Computed values

Crystal & Case & Method & Remark & Binding energy E_b of the carbon 1s level with respect to the vacuum level of the surface without adsorbates (calibrated to one measured line) [eV] \\
\hline
dried a-SiO₂ with strained, exposed Si atoms and 1.4 free OH groups per nm² & C atom (in C4H8O; bonded to 3 H and C) of reacted butanal (inserted into a surface Si-O bond), θ = 0.69 nm⁻² & HSE06 ΔSCF on r2SCAN+rVV10 geometries & its lab check passed, but had no case like this; one small patch, and a learned potential made the glass; the surface is metastable, as it has a lower form; other products may be lower & 290.27 \\